DFT results

DFT (r2SCAN) predicts that EuTiO3Cl in C2/m (absolute temperature 300 K) has a median group velocity of heat-carrying phonons along the direction of highest thermal conductivity of 2.1 km/s and a median lifetime of the phonons responsible for heat conduction along the easiest heat-flow direction of 5.1 ps.
r2SCAN+U predicts that PbNi(SeO3)2 in Cmc21 (absolute temperature 300 K) has an a-axis lattice thermal conductivity of a single 100 nm grain of 1.6 W/(m K), a lattice thermal conductivity along the b axis within a single 100 nm grain of 1.2 W/(m K) and an intragranular κ_lat along the c axis (grain size 100 nm) of 0.55 W/(m K).
PBEsol+U gives Ba2SrIrO6 in Fm-3m a static dielectric constant ε_0 of 21.8.
DFT (r2SCAN) predicts that CaO2 (calcium peroxide) in C2/c (absolute temperature 300 K) has a cubic anharmonic force as a percentage of the harmonic force at classical thermal displacements of 22, a percentage contribution of four-phonon processes to the scattering of heat-carrying phonons of 12 and a percentage contribution of tunneling to thermal conductivity of 2.
DFT (r2SCAN) predicts that BiAlRhO6 in P-31c (absolute temperature 300 K) has a phonon frequency below which 50% of the heat is carried of 69 cm⁻¹ and a phonon frequency below which 90% of the heat is carried of 162 cm⁻¹.
DFT (r2SCAN) predicts that tetragonal Mo5Si3 in I4/mcm (at 600 K) (remark: metallic, and in good metals electrons carry most of the heat; by r2SCAN, their part is 17 W/(m K) at 300 K; the lattice part leaves out scattering by electrons, so may be too high) has a κ_ph ∥ a of 7.0 W/(m K), a LTC along the b-axis of 7.0 W/(m K) and a lattice thermal conductivity along [001] of 8.8 W/(m K).
r2SCAN+U predicts that MgV3O8 in C2/c has a magnetic moment of 0.00 μB per atom.
HSE06 with spin–orbit coupling gives electrons as charge carriers in SrCd2Sb2 in P-3m1 a peak thermoelectric power factor per relaxation time at room temperature of 6.8 ×10¹⁰ W/(m K² s), a peak thermoelectric power factor per relaxation time at 600 K of 24 ×10¹⁰ W/(m K² s) and a peak thermoelectric power factor per relaxation time at 900 K of 46 ×10¹⁰ W/(m K² s).
r2SCAN+rVV10 gives SiSeS in Ima2 (absolute temperature 600 K) a cubic anharmonic force as a percentage of the harmonic force at classical thermal displacements of 22, a percentage contribution of four-phonon processes to the scattering of heat-carrying phonons of 36 and a percentage contribution of tunneling to thermal conductivity of 6.
r2SCAN with spin–orbit coupling gives holes in CaMgZnF6 in P-31c (remark: The holes are so heavy that they may hop rather than move in bands, which the calculation assumes) a peak thermoelectric power factor per relaxation time at room temperature of 6.5 ×10¹⁰ W/(m K² s), a peak thermoelectric power factor per relaxation time at 600 K of 5.2 ×10¹⁰ W/(m K² s) and a peak thermoelectric power factor per relaxation time at 900 K of 4.0 ×10¹⁰ W/(m K² s).
DFT (r2SCAN) gives In2RhS4 in Imma (absolute temperature 600 K) a phonon frequency below which 50% of the heat is carried of 37 cm⁻¹ and a phonon frequency below which 90% of the heat is carried of 127 cm⁻¹.
DFT (r2SCAN) gives BaSi6N8 in Imm2 an electronic part of the relative permittivity (ε_el) of 4.43, a lattice contribution to the static dielectric constant of 6.24, a refr. index of 2.10, an optical anisotropy Δn of 0.050, a normal-incidence reflectivity from ε_∞ of 0.127 and a high-frequency polarizability α_∞ of 22.9 Å³ per formula unit.
DFT (r2SCAN) gives the Ba 3d photoelectron line of BaCu3O4 in Cmmm (reference: barium, in space group 229) a binding energy E_B (E_VBM = 0) of 779.26 eV, a XPS binding energy shift of -1.24 eV, an initial-state contribution to the core-level shift of -2.88 eV and a core-level shift due to final-state effects of 1.64 eV.
DFT (r2SCAN) gives Eu3GaO6 in Cmc21 (absolute temperature 300 K) a phonon frequency below which 50% of the heat is carried of 50 cm⁻¹ and a phonon frequency below which 90% of the heat is carried of 124 cm⁻¹.
DFT (r2SCAN) predicts that Ga3AsS3 in Cm has a longitudinal piezoelectric e constant maximised over direction of 0.33 C m⁻², an effective d_33 along the optimum direction of 5.1 pC/N, a max. piezo charge constant d (shear mode) of 11.0 pC/N, a magnitude of the hydrostatic piezoelectric coefficient d_h of 1.8 pC/N, a maximum g_33 over all directions of 51.6 mV m/N and a largest electromechanical coupling k_t² of 1.2 %.
hybrid DFT (HSE06) gives Ca2CuO2Cl2 (calcium copper oxychloride) in I4/mmm an electronic part of the relative permittivity (ε_el) of 3.74, a refr. index of 1.93, an optical anisotropy Δn of 0.117, a normal-incidence reflectivity from ε_∞ of 0.101 and a high-frequency polarizability α_∞ of 12.9 Å³ per formula unit.
r2SCAN+rVV10 gives 1T-rhodium ditelluride in P-3m1 a Δa/a (%) per 1% ΔV/V of 0.16 and a percent expansion of the c axis for 1% volume expansion of 0.69.
r2SCAN+rVV10 gives BaO (barium monoxide) in P63/mmc a root mean square atomic displacement (Ba, ∥ c, 298 K) of 0.095 Å, a √⟨u_⊥c²⟩ of Ba at 298 K of 0.118 Å, a root mean square atomic displacement (O, ∥ c, 298 K) of 0.119 Å and a √⟨u_⊥c²⟩ of O at 298 K of 0.137 Å.
DFT (r2SCAN) gives CdGa4P4S in R3m (remark: signs depend on the cell's orientation) an electro-optic tensor element r33 of -2.26 pm/V, an electro-optic tensor element r22 of 1.37 pm/V, an electro-optic tensor element r51 of 1.09 pm/V and an electro-optic tensor element r13 of 1.01 pm/V.
r2SCAN+U predicts that Y3MnO6 in Cmc21 has a root-mean-square displacement of Y along one axis at 0 K of 0.035 Å, a root-mean-square displacement of Mn along one axis at 0 K of 0.040 Å and a root-mean-square displacement of O along one axis at 0 K of 0.056 Å.
DFT (r2SCAN) gives Ca3IrO6 in P21/c a frequency-pressure slope of the highest phonon mode of 5.1 cm-1/GPa, a Grüneisen parameter of the highest-frequency mode of 0.89, a lowest mode Grüneisen parameter γ_i, excluding modes below 50 cm-1 of 0.1 and a B_0 of 129 GPa.
r2SCAN+rVV10 predicts that TlAgThSe3 in Cmcm has a F_vib including zero-point energy at 50 K of 17 meV atom⁻¹, a F_vib including zero-point energy at 100 K of 8 meV atom⁻¹, a F_vib including zero-point energy at 200 K of -24 meV atom⁻¹, a F_vib including zero-point energy at 298 K of -67 meV atom⁻¹, a F_vib including zero-point energy at 600 K of -245 meV atom⁻¹ and a F_vib including zero-point energy at 1000 K of -541 meV atom⁻¹.
DFT (r2SCAN) predicts that Ba3Mg3In8 in Immm has a phonon energy at which the cumulative resistivity at 77 K reaches 50% of its total of 9.0 meV.
DFT (r2SCAN) gives NaCdPO4 (sodium cadmium phosphate) in Pnma a position of the strongest infrared absorption band of 933 cm⁻¹, an absolute infrared intensity of the most intense band of 920 km/mol, a total IR intensity of 3787 km/mol and a highest infrared-active longitudinal optical mode frequency of 1131 cm⁻¹.